Calculated properties

Ca2Sc2Si2O in I4/mmm, #139 was studied in r²SCAN, where its Sc–O nearest-neighbor distance equals 2.15 Å, its Ca–O nearest-neighbor distance equals 2.65 Å and its Sc–Si nearest-neighbor distance equals 2.88 Å.
Ta2CrFe3 in R-3m, #166 was studied in r²SCAN, where its Cr–Fe nearest-neighbor distance equals 2.42 Å and its Ta–Fe nearest-neighbor distance equals 2.82 Å.
CsHgBr2 in I-42m, #121 was studied in r²SCAN+rVV10, where its nearest-neighbour Hg–Hg distance equals 2.64 Å, its Hg–Br nearest-neighbor distance equals 2.72 Å and its Cs–Br nearest-neighbor distance equals 3.56 Å.
Within r²SCAN, Ca2AuSi3 in Fmmm, #69 is found to have a nearest-neighbour Si–Si distance of 2.32 Å, an Au–Si nearest-neighbor distance of 2.41 Å, a Ca–Si nearest-neighbor distance of 3.18 Å and a Ca–Au nearest-neighbor distance of 3.22 Å.
Within r²SCAN, Ba2Pd4Ge3As in P-4m2, #115 is found to have a Pd–Ge nearest-neighbor distance of 2.56 Å, a Pd–As nearest-neighbor distance of 2.60 Å and a Ba–Ge nearest-neighbor distance of 3.37 Å.
Within r²SCAN, Sc4Co3Pt in R-3m, #166 is found to have a Sc–Co nearest-neighbor distance of 2.69 Å and a Sc–Pt nearest-neighbor distance of 2.78 Å.
Within r²SCAN+U, Fe11Ga13O32 in P-1, #2 is found to have a Ga–O nearest-neighbor distance of 1.84 Å and a Fe–O nearest-neighbor distance of 2.01 Å.
Ca3Ir2Zn3 in Cmcm, #63 was studied in r²SCAN, where its Ir–Zn nearest-neighbor distance equals 2.46 Å, its Ca–Zn nearest-neighbor distance equals 2.93 Å and its Ca–Ir nearest-neighbor distance equals 3.03 Å.
Fe5W(PO4)6 in P1, #1 was studied in r²SCAN+U, where its P–O nearest-neighbor distance equals 1.50 Å, its Fe–O nearest-neighbor distance equals 1.91 Å and its W–O nearest-neighbor distance equals 1.91 Å.
Eu5Ta4O15 in P-3m1, #164 was studied in r²SCAN, where its Ta–O nearest-neighbor distance equals 1.87 Å and its Eu–O nearest-neighbor distance equals 2.48 Å.
Within r²SCAN+rVV10, La2CuTe4 in P21/m, #11 is found to have a Cu–Te nearest-neighbor distance of 2.54 Å and a La–Te nearest-neighbor distance of 3.20 Å.
Rb3YNb2O8 in P-3m1, #164 was studied in r²SCAN, where its Nb–O nearest-neighbor distance equals 1.79 Å, its Y–O nearest-neighbor distance equals 2.27 Å and its Rb–O nearest-neighbor distance equals 2.66 Å.
Within r²SCAN, La2Mo2N5 in P4/mmm is found to have a Mo–N nearest-neighbor distance of 1.90 Å and a La–N nearest-neighbor distance of 2.65 Å.
KYPuCl6 in P-31c, #163 was studied in r²SCAN+rVV10, where its Y–Cl nearest-neighbor distance equals 2.65 Å, its Pu–Cl nearest-neighbor distance equals 2.84 Å and its K–Cl nearest-neighbor distance equals 3.09 Å.
Within r²SCAN, TaNb5Ru2 in I4/mmm, #139 is found to have a nearest-neighbour Nb–Nb distance of 2.79 Å, a Nb–Ru nearest-neighbor distance of 2.79 Å and a Ta–Nb nearest-neighbor distance of 2.79 Å.
Within r²SCAN+rVV10, Cs2SrZn2Se4 in C2/m, #12 is found to have a Zn–Se nearest-neighbor distance of 2.39 Å, a Sr–Se nearest-neighbor distance of 3.05 Å and a Cs–Se nearest-neighbor distance of 3.58 Å.